DFT results

When the reaction Ru(CH2CHCHCH2)(PhEt)* + O* → Ru(cyclo[C(CHCH3)CHCHCHCHCH])(CH2CHCHCH2)* + OH* on Ru(0001) (PhEt: ethylbenzene) is calculated with rev-vdW-DF2 (remark: this method missed its lab check; the barrier may be too low, as DFT didn't follow the whole path), the activation energy relative to the separately adsorbed reactants is 1.60 eV.

We ran rev-vdW-DF2//r2SCAN+rVV10 on the reaction O-H* + MoF6 → O-MoF5* + HF (with that O pulled off the surface) on amorphous HfO2 film surface with an areal OH density of 6.7/nm² (cell footprint 1.19 nm²) (remark: r2SCAN+rVV10 missed its lab check on barriers; a higher saddle may lie on the way; a lower path may exist; includes a rearrangement of the surface; one patch of a glass that a learned potential made; other bonds change too) and found that its activation barrier relative to the adsorbed state is 0.92 eV.

We ran RPBE on rescaled r2SCAN geometries on the In_Cu–Pd_Cu defect pair in Cu in #225 (108-atom host supercell) (remark: the same calculation in r2SCAN missed its lab check on indium's pairs in Cu and Ag) and found that its binding energy (most stable structure identified, positive for attraction and negative for repulsion) is 0.101 eV.

We ran LAK + Boltzmann transport with a constant mean free path on Rh2CaSi2 in #139 (r2SCAN-relaxed structure) (remark: the same calculation in r2SCAN missed its lab check; the mean Hall coefficient's sign depends on the scattering that is assumed) and found that its effective carrier density derived from the magnitude of the averaged Hall coefficient at 295 K is 12.1 ×10²² cm⁻³ and its Hall mobility at 295 K normalized to a 1 nm mean free path is 0.310 cm2/V·s.

We ran r2SCAN+rVV10 on a top Ga atom (originally bonded to 3 F and 2 O) carrying 1 C2H5 (the surface has 1 F fewer) on β-Ga2O3(010) slab with a fluorinated surface holding 11.6 F per nm² (simulation cell with a 1.37 nm² cross-section parallel to the surface) (remark: the surface is metastable, as it has a lower form) and found that its Bader net atomic charge (NAC) of Ga is 1.65 e, its total Bader charge of the ligands is -0.17 e, its outward atomic displacement of Ga is 0.13 Å, its length of the shortest bond between Ga and a surface atom is 1.87 Å and its number of remaining Ga–surface bonds is 3.

When the dissociation of adsorbed Al(C2H5)2Cl into adsorbed Al(C2H5)Cl and C2H5 on the Al-terminated RuAl(100) surface is calculated with optB88-vdW//rev-vdW-DF2 (remark: the same calculation in rev-vdW-DF2 missed its lab check; the saddle has no imaginary mode on a rigid slab), the activation energy (E_a) relative to the adsorbed reactant state is 0.68 eV and the transition-state energy relative to the gas-phase reactant is -1.31 eV.

We ran DFT (r2SCAN) on silver substituting for aluminum in CuAu-I Ga0.5Al0.5As (alloy with an ordered atomic arrangement) and found that its silver Bader net charge at a total defect charge of 0 is 0.11 e, its silver Bader net charge at a total defect charge of -1 is 0.09 e and its silver Bader net charge at a total defect charge of -2 is 0.05 e.

We ran r2SCAN+rVV10 on NH adsorbate on the clean (0001) surface of cobalt (non-dissociative adsorption, θ = 1.19 nm⁻²) and found that its Q_Bader(adsorbate), net is -0.82 e, its work function change upon adsorption is -0.36 eV and its adsorbate magnetic moment, Hirshfeld spin analysis, magnitude is 0.20 μ_B.

We ran CCSD(T)//ωB97X-D3(BJ) on dissociative ionization of gas-phase SbClBr by electron impact to give SbBr⁺ + Cl + 2e⁻ (remark: not checked against measurements) and found that its thermochemical onset at 0 K is 11.34 eV.

When the reaction Mo(cht)(CO)3 → Mo(cht)(CO)2* + CO (Mo(cht)(CO)3 = tricarbonyl(cycloheptatriene)molybdenum) at a full inhibitor layer of bis(dimethylamino)dimethylsilane (bound by SiMe2(NMe2)2 + H* → SiC4H12N* + C2H7N; 2.1 per nm²), less one molecule per cell, on amorphous SiO2 film surface with an areal OH density of 4.1/nm² (1.45 nm² surface unit cell, gas-phase pressure of 10 Pa) is calculated with transition-state theory on rev-vdW-DF2//r2SCAN+rVV10 (remark: not checked against measurements; a lower path may exist; an unconfirmed saddle; one patch of a glass that a learned potential made; the reference layer relaxed to a lower form; the separated products may be too high; the slab has a lower form; with estimated vibrations), the log10 of the net turnover frequency in s⁻¹ at 150 °C, neglecting competing reactions is -16.9, the log10 of the net turnover frequency in s⁻¹ at 250 °C, neglecting competing reactions is -13.6 and the log10 of the net turnover frequency in s⁻¹ at 350 °C, neglecting competing reactions is -11.4.

When a complex of selenium on a lattice site and nitrogen on a lattice site in diamond cubic Si in #227 (charge +1, atom: N with 3 Si at 1.83 to 1.84 Å, part of the defect) is calculated with r2SCAN ΔSCF (remark: such values missed their lab check; one k-point can split like atoms by about 0.3 eV), the N 1s core-level binding energy shift relative to substitutional N on the Si site in charge state -1 is 0.78 eV, the initial-state contribution to the N 1s core-level shift relative to substitutional N on the Si site in charge state -1 is 0.63 eV and the final-state component of the N 1s CLS (vs. N_Si with q = -1) is 0.15 eV.

When the gas-phase reaction Hf(CH3O)(MeCp)2(CH3) + Si(NH2)4 → Hf(NHSi(NH2)3)(CH3O)(MeCp)(CH3) + MeCpH (second reactant: a molecular model of an amino group; surface modeled: silicon nitride; MeCpH: 1-methylcyclopentadiene) is calculated with r2SCAN-D4//ωB97X-D3(BJ) (remark: not checked against measurements; another of the model's groups binds in the highest saddle, which may lie too low), the activation enthalpy at 298 K relative to the separated reactants on the singlet surface is 67.7 kJ mol⁻¹.

When the protonolysis reaction SiH3N(CH3)2(g) + HCOOH(g) → SiH3OCHO(g) + HN(CH3)2(g) is calculated with PW6B95-D3(BJ)//ωB97X-D3(BJ), the ΔH_r(T = 298 K) is -33.2 kJ mol⁻¹.

We ran RPBE//rev-vdW-DF2 on *Mo(NH)F5 → *MoF5 + *NH on β-Mo2N(001) (Mo/N-terminated) and found that its activation energy (E_a) relative to the adsorbed reactant state is 0.71 eV.

When 2L WSe2 (R-type, AbA BcB → AbA CaC sliding) (biaxial strain ε = +2%, site order: bottom to top, uppercase = anion) is calculated with HSE06-D3(BJ) on r2SCAN+rVV10 geometries (remark: not checked against measurements), the electrostatic potential step change (top − bottom, in vacuum) is 101.6 mV and the out-of-plane 2D switchable polarisation (magnitude of ΔP_z/2) is 0.450 pC/m.

We ran ωB97M-V/C-PCM//B3LYP-D4 on the aqueous cleavage of the Si-H bond of SiF3-H by HF2⁻ (3 further explicit waters, etchant at 1 mol/L, an alternative to the lowest path found, associative path) (remark: this method missed its lab check; rough, as a constrained structure stands in for a saddle) and found that its effective activation Gibbs energy at 25 °C (maximum rise above the lowest preceding minimum, reactants included) is 35.4 kJ mol⁻¹.

When Pb3Ba in #166 (r2SCAN-relaxed structure) is calculated with HSE06 + Boltzmann transport with a constant relaxation time (remark: the same calculation in r2SCAN missed its lab check on Hall coefficients for a constant mean free path; so anisotropic that a polycrystal's value can lie far from the mean), the weak-field ordinary Hall coefficient at 295 K with the magnetic field along the a axis is 2.83 ×10⁻¹⁰ m³/C, the weak-field ordinary Hall constant at 295 K for a c-axis field (positive if hole-like) is 1.39 ×10⁻¹⁰ m³/C and the 295 K ordinary Hall coeff. (low field, avg. over directions, − for electrons, + for holes) is 2.35 ×10⁻¹⁰ m³/C.

We ran r2SCAN on r2SCAN+rVV10 geometries on a C atom (in C4H12NSi; bonded to 3 H and Si; C-Si 1.86 Å) of the adsorbed product of the step SiMe2(NMe2)2 → SiMe2(NMe2)* + NMe2* on clean (0001) face of Al2O3 in the alpha phase (surface coverage 0.73 nm⁻²) (remark: the product may have lower forms) and found that its atoms-in-molecules (AIM) charge on C in the ground state is -0.76 e, its Bader charge on C in the core-hole state, including the charge of the hole is -1.42 e and its gain in QTAIM electron population of the adsorbate due to the core hole (exaggerates the charge transfer) is 0.10.

We ran RPBE on the Σ33 (441)[1-10] STGB in CsCl-type RhAl (remark: not checked against measurements) and found that its excess energy of the grain boundary per unit area is 1.367 J/m^2.

We ran r2SCAN on HSE06 geometries on a complex of magnesium substituting for indium and fluorine substituting for oxygen in cubic In2O3 (charge +1, spin 1/2, on the In site with 6 O at a mean 2.18 Å, about C1 symmetry, nucleus: In with 6 O at 2.12 to 2.29 Å, 2.29 Å from the atom with the most spin) (remark: the isotropic part lacks core polarization) and found that its ¹¹⁵In isotropic hyperfine constant is -53.9 MHz and its ¹¹⁵In dipolar hyperfine coupling T (A∥ = A_iso + 2T) is -2.33 MHz.

When gaseous MoCl5(NHtBu) (name: (tert-butylamido)pentachloromolybdenum) is calculated with ωB97M-V//ωB97X-D3(BJ) (remark: not checked against measurements; the neutral has a lower form; the ion is at best metastable), the adiabatic ionization energy (AIE) including structural rearrangement of the cation is 7.87 eV.

We ran HSE06 on r2SCAN geometries on an added Sn atom in a-SiCN:H (H content 39 at.%) (energetically preferred site of each cell, arithmetic mean over cells) (remark: not checked against measurements; the glass is a bond-switching model) and found that its ε(2+/0) − E_v is 1.45 eV.

We ran DFT (r2SCAN) on the polar Pca2₁ phase of ZrO2 with 6.25 cat.% Ce ((001) thin film, in-plane biaxial strain 0%, one Zr30Ce2O64 quasirandom supercell, homogeneous ferroelectric switching along the polar/spacer layer-exchange path) (remark: not checked against measurements) and found that its switching barrier E_b is 32.8 meV per formula unit, its relative energy of the reversed state (initial state = 0, dopants not redistributed) is 0.0 meV per formula unit and its ½ΔP on switching, c-axis component is 48.7 μC/cm2.

We ran TASK on an O vacancy near the interface of amorphous Al2O3 on amorphous InGaZnO4 (4.3 Å into the amorphous Al2O3 from interface 1, at a site bonded to 4 Al) (remark: one site in one model; one charge is only metastable; the same calculation in HSE06 missed its lab check) and found that its thermodynamic transition level ε(+1/0) relative to the valence band maximum of amorphous InGaZnO4 is 3.37 eV.